DFT results

ordered GeS<sub>0.5</sub>Se<sub>0.5</sub> (No. 26), atomically thin sheet, number of layers: 1 by rev-vdW-DF2 -> cleaving energy 0.50 J m⁻²
LiSbSe<sub>2</sub> (No. 129), atomically thin sheet, number of layers: 1 by PBE+D3 -> cleaving energy 0.60 J m⁻²
WReS<sub>4</sub> (No. 12), atomically thin sheet, 2 ML by r²SCAN+D3(BJ) -> cleaving energy 0.51 J m⁻²
SnO (Pmn21), sheet, 2 layers by LDA -> cleaving energy 0.30 J m⁻²
gray As (R-3m), sheet, 3 layers by LDA -> cleaving energy 0.67 J m⁻²
tolbachite (CuCl<sub>2</sub>), atomically thin sheet, number of layers: 1 by PBE+D3(BJ) (remark: doubtful: the reference from which the result counts may be unsound) -> cleaving energy 0.13 J m⁻²
TiZrNTe<sub>2</sub> (No. 160), atomically thin sheet, 2 ML by PBE+D3(BJ) -> cleaving energy 0.62 J m⁻²
ordered GaSe<sub>0.5</sub>S<sub>0.5</sub> (No. 156), atomically thin sheet, 3 ML by SevenNet-l3i5+D3(BJ) (machine-learned potential) -> cleaving energy 0.31 J m⁻²
Sn<sub>2</sub>S<sub>2</sub>SeTe (No. 8), atomically thin sheet, number of layers: 1 by LDA -> cleaving energy 0.24 J m⁻²
SnSSe (No. 164), atomically thin sheet, 3 ML by PBE+D3(BJ) -> cleaving energy 0.35 J m⁻²
orthorhombic GeSe, atomically thin sheet, 3 ML by rev-vdW-DF2 (remark: doubtful) -> cleaving energy 0.47 J m⁻²
ordered Cd<sub>0.5</sub>Mg<sub>0.5</sub>Cl<sub>2</sub> (No. 12), atomically thin sheet, 2 ML by PET-OMAD-S+D3(BJ) (machine-learned potential) -> cleaving energy 0.29 J m⁻²